| Formula | Space group | Case | Theory | Result |
|---|---|---|---|---|
| Fe₂CoPd | Cmmm | +0.5% biaxial strain parallel to (001) | PET-OMat-S (machine-learned potential) | energy relative to the unstrained cell 0.453 meV/atom; mean in-plane stress, positive in tension 1.157 GPa |
| Zr₃Pd₅ | P4/mmm | uniaxial ε_[110] = +2.25%, ε_⊥ = 0 | PET-OMat-S (machine-learned potential) | energy relative to the unstrained cell 6.481 meV/atom; uniaxial stress, positive in tension 5.041 GPa |